Calculated properties

| Compound | Symmetry | System | Functional | Remark | Result |
|---|---|---|---|---|---|
| the reaction SiF2N(CH3)2* → SiFN(CH3)2* + F* on Co/Si-terminated CoSi2(110) | - | - | optB88-vdW//rev-vdW-DF2 | not checked against measurements; the surface itself rearranges | reaction energy with each species adsorbed separately 0.55 eV |
| supported Sn_4 cluster on bare NiAl(110) | - | most stable configuration found, no reaction with the surface | r2SCAN+rVV10 | this method missed its lab check | average adatom–adatom binding energy per atom of the cluster, isolated-adatom reference (positive = attractive) 0.22 eV; energy required to detach a single atom from the cluster onto the bare surface as an isolated adatom 0.40 eV; E<sub>b</sub> = (E<sub>slab</sub> + n E<sub>atom</sub> − E<sub>cluster</sub>/slab)/n 4.09 eV; dissociation energy into adsorbed 2-atom and 2-atom clusters 0.42 eV |
| amorphous 1:1:2 indium-gallium-zinc oxide | - | O atom (bonded to 1 In and 3 Zn; 2.72 Å from the defect) at an O vacancy holding one H (charge -1; as H on metal; the missing O was bonded to 1 In and 3 Zn; nearest metals Zn at 1.7 Å, In at 1.8 Å, Zn at 2.2 Å, Zn at 2.5 Å and Zn at 3.5 Å) | DFT (r2SCAN) | not checked against measurements; a learned potential made the glass; it may ionize in a larger cell; metals trap two of the electrons, and in HSE06 such forms are almost never as stable as charge +1; without the cell's charged background, about 0.2 eV higher per unit of positive charge; with the core hole its sign may differ | initial-state ΔBE(O 1s) vs. the O mean in the defect-free film -0.07 eV; initial-state contribution to the O 1s binding energy shift, referenced to the same atom with no defect present -0.12 eV |
| Al<sub>3</sub>Nb | I4/mmm, #139 | Na diffusion by exchange with a vacancy, Al sublattice, paired with V_Al, rich limits at the elemental references or the onset of spontaneous vacancy formation, other compounds not considered | PBEsol on r2SCAN geometries | the same calculation in r2SCAN missed its lab check; an upper bound; diffusion in real samples may be far faster | Q with thermal equilibrium vacancies (Nb-rich limit) 3.03 eV; Q with thermal equilibrium vacancies (Al-rich limit) 3.59 eV |
| clean Cu(100) surface | - | band of the C-H stretch of CH3 bonded to N (2 modes per cell) at the reacting site after the step SiMe3(NMe2) → SiMe3* + NMe2*, simulation cell of 1.0 nm² | r2SCAN+rVV10 | such values missed their lab check in r2SCAN+rVV10; the product may have lower forms | lowest harmonic frequency in the band 2963 1/cm; position of the band's highest-lying mode in the harmonic approximation 2969 1/cm |
| step Mo((CH<sub>3</sub>)<sub>3</sub>CN)2(N(CH<sub>3</sub>)<sub>2</sub>)2* ⟶ Mo((CH<sub>3</sub>)<sub>3</sub>CN)2(N(CH<sub>3</sub>)<sub>2</sub>)* + N(CH<sub>3</sub>)<sub>2</sub>* over Mo(321) bearing 9.0 × 10¹⁴ NH cm⁻² | - | A = 1.67 nm² | harmonic transition-state theory on RPBE//rev-vdW-DF2 | the layer rearranges into a higher form than its reference, and a lower one may exist; it may split as it lands; the search may have missed a lower arrangement of the layer; may be too fast, as any rise to the separated fragments isn't counted; the reactant is unbound in this method, so this means little | log10 k<sub>fwd</sub> (s⁻¹) at 200 °C 8.2; log10 k<sub>fwd</sub> (s⁻¹) at 300 °C 9.1; log10 k<sub>fwd</sub> (s⁻¹) at 400 °C 9.7 |
| 4H-SiC(000-1) slab whose top C atoms each carry one F | - | etch step F(g) → F (on its neighbour Si), with the surface's C-Si parted (the first reaction of F• near the C-Si back bond of (*Si)3CF), cell area 0.98 nm² | r2SCAN+rVV10 | on the hexagonally stacked one of this polytype's two terraces | transition-state Bader charge of the reacting Si atom 2.85 e; transition-state Bader charge of the reacting F atom -0.14 e |
| amorphous 2:3:1 indium-gallium-zinc oxide | - | O atom (bonded to 1 In and 2 Ga at 1.83 to 2.24 Å), quenched sample no. 5, free of defects | DFT (r2SCAN) | such values missed their lab check; a learned potential made the glass | ¹⁷O QCC (C_Q) 3.78 MHz; EFG tensor asymmetry 0.55 |
| AlCl adsorbed on the Al/Cu-terminated (101) surface of θ-CuAl<sub>2</sub> | - | - | rev-vdW-DF2 | this method missed its lab check on binding energies | Gibbs free energy change on adsorption (harmonic) at 200 °C and 10 Pa -0.75 eV; Gibbs free energy change on adsorption (harmonic) at 300 °C and 10 Pa -0.52 eV; Gibbs free energy change on adsorption (harmonic) at 400 °C and 10 Pa -0.29 eV |
| α-Al<sub>2</sub>O<sub>3</sub> | - | Cl-for-O substitution adjacent to a Mg-for-Al substitution, charge +1, spin 1/2, about C1 symmetry, nucleus: Cl with 3 Al at 2.13 to 2.26 Å and 1 Mg at 2.32 Å, part of the defect, 2.75 Å from the atom with the most spin | r2SCAN on HSE06 geometries | this charge is never the stable one | eQV_zz/h for ³⁵Cl 14.3 MHz; local spin population from Voronoi analysis 0.006 electrons |
| Hf | P6<sub>3</sub>/mmc, #194 | Cr diffusion by exchange with a vacancy, occupying the Hf lattice site, associated with a missing Hf atom | DFT (r2SCAN) | - | Cr magnetic moment at the saddle point 3.75 μ_B; saddle-point relaxation volume -11.3 Å^3; shortest Cr-Hf interatomic distance at the saddle point 2.64 angstrom |
| rhombohedral AlLaO<sub>3</sub> | R-3c, #167 | Fe-for-Al substitution, total magnetic moment 3 μB for q = +2 and 2 μB for q = +1 | hybrid DFT (HSE06) | the spin is unsure | generalized coordinate change ΔQ, charge states +2/+1 1.66 amu^½ Å; maximum atomic displacement between charge states +2 and +1 0.07 angstrom |
| the gas-phase silylation VCl4 + Si2H6 → V(SiH3)Cl3 + SiH3Cl | - | - | ωB97X-D3(BJ) | - | r(V–Cl) of the reacting bond in the first reactant 2.12 angstrom; V-Cl Mayer BO (reacting bond, reactant 1) 1.20; first reactant's Hirshfeld charge on vanadium 0.34 e; Si-Si bond length (reacting bond, second reactant) 2.33 angstrom; second-reactant Si–Si Mayer bond order for the bond that reacts 0.95; Hirshfeld stockholder charge on the Si atom where the second reactant reacts 0.2 e |
| stepped Rh(100) surface with a single Zr adatom at a close-packed step | - | - | DFT-PBEsol | the same calculation in r2SCAN+rVV10 missed its lab check on metal adatoms | adsorption energy at the step foot, relative to the free atom (negative = bound) -9.313 eV |
| amorphous 5:1:3 indium-gallium-zinc oxide | - | O atom (bonded to 3 In and 1 Zn; 2.91 Å from the defect) at an O vacancy (charge +2; the missing O was bonded to 3 In and 1 Zn; nearest metals Zn at 2.1 Å, In at 2.5 Å, In at 2.6 Å, In at 2.8 Å and Zn at 3.1 Å) | DFT (r2SCAN) | not checked against measurements; a learned potential made the glass; includes a lasting rearrangement of the glass; without the cell's charged background, about 0.2 eV higher per unit of positive charge; with the core hole its sign may differ | initial-state ΔBE(O 1s) vs. the O mean in the defect-free film 0.03 eV; initial-state contribution to the O 1s binding energy shift, referenced to the same atom with no defect present -0.01 eV |
| ZnGaInO<sub>4</sub> | P2/m, #10 | Mg-for-Zn substitution adjacent to a W-for-In substitution, Ga and Zn ordered in rows, charge +2, spin 1/2, on the In site with 6 O at a mean 2.19 Å, about C1 symmetry, nucleus: In with 6 O at 2.13 to 2.29 Å, 3.35 Å from the atom with the most spin, mean of 2 alike | DD-PBE0 on HSE06 geometries | sensitive to the k-mesh; the isotropic part lacks core polarization | indium-115 isotropic HFC constant 367 MHz; anisotropic ¹¹⁵In hyperfine interaction constant b (A∥ = a + 2b) 5.52 MHz |
| the gas-phase ligand exchange TaHCl4 + AlH3 → TaH2Cl3 + AlH2Cl | - | - | ωB97M-V//ωB97X-D3(BJ) | not checked against measurements | enthalpy of reaction at 298 K -21.4 kJ/mol; ΔG<sub>rxn</sub> (100 °C, 1 bar) -27.7 kJ/mol; ΔG<sub>rxn</sub> (200 °C, 1 bar) -29.5 kJ/mol; ΔG<sub>rxn</sub> (300 °C, 1 bar) -31.2 kJ/mol; ΔG<sub>rxn</sub> (400 °C, 1 bar) -32.9 kJ/mol |
| atomic H adsorbed on Al-terminated RuAl(100) precovered with 7.4 Al per nm² | - | A = 1.07 nm² | optB88-vdW//rev-vdW-DF2 | the same calculation in rev-vdW-DF2 missed its lab check on clean surfaces; the clean surface was searched harder than the layer | shift in adsorption energy vs. the clean surface (positive if weaker) 0.24 eV |
| reaction Ru(cymene)(chd)* → Ru(cyclo[C(CH(CH2)(CH3))CHCHC(CH3)CHCH])(chd)* + H* on Ru(10-15) precovered with 0.6 cymene per nm² | - | 1.69 nm² cell, chd: 1,3-cyclohexadiene, cymene: p-cymene | RPBE//rev-vdW-DF2 | the search may have missed a lower arrangement of the layer | E<sub>a</sub>,app (from the gas-phase reactant) -0.12 eV; transition-state destabilization relative to the clean surface, both energies referenced to the gas (positive = less stable) 0.92 eV |
| ordered In<sub>0.5</sub>Al<sub>0.5</sub>P | P-4m2, #115 | Pb-for-Al substitution | hybrid DFT (HSE06) | this method missed its lab check | highest stable charge state 1 e; lowest stable charge state -1 e |
| zircon-type HfSiO<sub>4</sub> | - | Sn-for-Hf substitution, defect charge +1, electron spin 1/2, point symmetry ~C1 | PBEsol on HSE06 geometries | - | integrated spin density summed over all Hf sites -0.02 electrons; integrated spin density summed over all O sites 1.03 electrons; integrated spin density summed over all Si sites -0.01 electrons; integrated spin density summed over all Sn sites 0.00 electrons |
| gaseous Pt(OH)(dmap) | - | name: (1-dimethylamino-2-propoxo)(hydroxo)platinum | binary-encounter-Bethe (BEB) theory on G0W0 levels//ωB97X-D3(BJ) | not checked against measurements | total ionization cross section at an incident electron energy of 8 eV 0.0275 Å²; total ionization cross section at an incident electron energy of 10 eV 0.910 Å²; total ionization cross section at an incident electron energy of 12 eV 2.33 Å²; total ionization cross section at an incident electron energy of 15 eV 5.20 Å²; total ionization cross section at an incident electron energy of 20 eV 11.1 Å²; total ionization cross section at an incident electron energy of 30 eV 19.6 Å² |
| 2×1 Si(001) surface (clean except at the reaction site) | - | band of the Si-Cl stretch of Cl bonded to Si (one mode per cell) at the reacting site before the step Cl* + H* → HCl(g) (at the two atoms of one dimer (Si-Cl and Si-H)), simulation cell of 2.4 nm² | r2SCAN+rVV10 | not checked against measurements | infrared intensity per cell for polarization perpendicular to the surface 23 km/mol |
| H_i in a-In-Sn-O (In:Sn = 5:1) | - | averaged over sites, Fermi level at E<sub>C</sub>, chemical potential from ½H<sub>2</sub> | DFT (r2SCAN) | a learned potential made the glass; not checked against measurements | formation energy of the defect in the +1 charge state -1.44 eV; energy of formation at charge -1, taking only the hydride form for charge -1 1.79 eV |
| reaction of SiCl(CH<sub>3</sub>)<sub>3</sub> with HBr to form SiBr(CH<sub>3</sub>)<sub>3</sub> and HCl in the gas phase | - | - | transition-state theory with Eckart tunneling on ωB97M-V//ωB97X-D3(BJ) | this method missed its lab check on rates | log₁₀[k<sub>∞</sub>(100 °C)/(cm³ molec⁻¹ s⁻¹)] -33.9; log₁₀[k<sub>∞</sub>(200 °C)/(cm³ molec⁻¹ s⁻¹)] -29.5; log₁₀[k<sub>∞</sub>(300 °C)/(cm³ molec⁻¹ s⁻¹)] -26.6; log₁₀[k<sub>∞</sub>(400 °C)/(cm³ molec⁻¹ s⁻¹)] -24.5 |
| AlN | - | P-for-Al substitution, total magnetic moment 1 μB for q = -3 and 0 μB for q = -4 | hybrid DFT (HSE06) | one charge is never the lowest (negative U); an unsure charge correction; such values missed their lab check | Franck–Condon relaxation energy in charge state -3 after a vertical transition from charge state -4 0.84 eV; Huang–Rhys factor S for relaxation in charge state -3 from the geometry of charge state -4 15; effective phonon frequency ħΩ for charge state -3 in the -3/-4 configuration coordinate diagram 49 meV; Franck–Condon relaxation energy in charge state -4 after a vertical transition from charge state -3 0.90 eV; Huang–Rhys factor S for relaxation in charge state -4 from the geometry of charge state -3 16; effective phonon frequency ħΩ for charge state -4 in the -3/-4 configuration coordinate diagram 50 meV |
| W | Im-3m | ordered alloy with Al on 1 of 16 W sites, neutral W15Al cell of symmetry Pm-3m, in tension along [100], other stresses relaxed | DFT (r2SCAN) | - | lateral strain ε<sub>lat</sub> normal to the plane containing the load axis and [010] at 1% longitudinal tensile strain -0.3 %; lateral strain ε<sub>lat</sub> normal to the plane containing the load axis and [010] at 2.5% longitudinal tensile strain -0.7 %; lateral strain ε<sub>lat</sub> normal to the plane containing the load axis and [010] at 5% longitudinal tensile strain -1.4 %; lateral strain ε<sub>lat</sub> normal to the plane containing the load axis and [010] at 7.5% longitudinal tensile strain -2.1 %; lateral strain ε<sub>lat</sub> normal to the plane containing the load axis and [010] at 10% longitudinal tensile strain -2.9 %; lateral strain ε<sub>lat</sub> normal to the plane containing the load axis and [010] at 12.5% longitudinal tensile strain -3.7 % |
| diamond(100)-(2×1), with one H on each dimer atom, after replacing 11.9 H per nm² by Br | - | 1.01 nm² cell | HSE06//r2SCAN+rVV10 | a rebuilt layer, which a real surface needn't reach; r2SCAN+rVV10 missed its lab check on level shifts | change in vacuum level on surface modification, aligned to the potential in the slab interior 2.11 eV |
| amorphous 3:2:1 indium-gallium-zinc oxide | - | Ga atom (bonded to 4 O; 3.45 Å from the defect) at an O vacancy holding one H (charge -1; as H on metal; the missing O was bonded to 1 In and 2 Ga; nearest metals Ga at 1.8 Å, In at 2.4 Å, Ga at 2.8 Å, In at 3.4 Å and Ga at 3.5 Å) | DFT (r2SCAN) | such values missed their lab check; a learned potential made the glass; it may ionize in a larger cell; metals trap two of the electrons, and in HSE06 such forms are almost never as stable as charge +1 | ⁷¹Ga NMR quadrupolar coupling parameter C_Q -9.5 MHz; EFG tensor asymmetry 0.85 |
| restructured form of adsorbate-free C54-TiSi<sub>2</sub>(001) after adsorbing 5.1 O per nm² | - | cell area 1.57 nm² | r2SCAN+rVV10 | a rebuilt layer, which a real surface needn't reach | φ 4.65 eV; work function change relative to the unmodified surface 0.15 eV |
| (001) surface of monoclinic WO<sub>3</sub>, bare at first, then loaded with 0.9 HCl per nm² | - | cell area 1.08 nm² | HSE06//r2SCAN+rVV10 | - | change in vacuum level on surface modification, aligned to the potential in the slab interior 0.20 eV |
| Ag | Fm-3m, #225 | Ag-site Co impurity at the edge dislocation (b = 1/2⟨110⟩), dislocation with b = 1/2⟨110⟩ lying along ⟨112⟩ in the (111) slip plane, defect–image distance 9.9 Å along the line | r2SCAN on PBEsol geometries | this method missed its lab check | binding energy to the dislocation (positive = attractive) 0.06 eV |